DFT results

| formula | system | method | length of the new Br-Zr bond in the product [Å] |
|---|---|---|---|
| (100) face of β-ZrF4 | ligand transfer F* + TiBr4 → Br* + TiFBr3, which hands Br to a top Zr atom (originally bonded to 6 F), surface unit cell of 1.54 nm² | r²SCAN+rVV10 | 2.47 |